DFT results

* Pd5AgTe (#123): r2SCAN calculated bandgap 0.00 eV
* Li3Ca2TaSe6 (#12): HSE06 calculated bandgap 1.60 eV
* Sr2YSbO6 (#148): r2SCAN calculated bandgap 4.77 eV
* MgMn5Se6 (#12): HSE06 calculated bandgap 2.22 eV
* C18H22N8O2S2 (#2): r²SCAN+rVV10 calculated bandgap 3.40 eV
* Ni5PdSbTe2 (#107): r2SCAN calculated bandgap 0.00 eV
* SrLaSi2 (Cmcm): r2SCAN calculated bandgap 0.00 eV
* LiSr2Pb2 (#12): HSE06 calculated bandgap 0.00 eV